Task: estimate the DFT (r2SCAN) result for BaCo4Sb12 [Im-3].
Answer: calculated band-gap energy 0.0 eV

Q: What does DFT (r2SCAN) give for PaNdN2Se [I4mm] (remark: 4f levels left out)?
A: The calculated band-gap energy is 1.7 eV.

Task: estimate the r2SCAN+rVV10 result for Cs6ICl5 [C2/m].
Answer: calculated band-gap energy 4.8 eV

Task: estimate the hybrid DFT (HSE06) result for CuCa2Cs3Cl9 [C2/m].
Answer: calculated band-gap energy 2.6 eV